{"formula": "interstitial H in non-crystalline InGaZnO4", "case": "+1 charge state, hydroxyl O coordinated to Zn (1.94 Å), Ga (1.96 Å) and In (2.31 Å), H 1.49 Å from its second-nearest O", "xc": "r²SCAN", "remark": "a learned potential made the glass; this method's wavenumbers just missed their lab check", "harmonic O-H stretch wavenumber [cm-1]": 2691, "O-H bond length [Å]": 1.016, "Bader charge of H [e]": 0.63}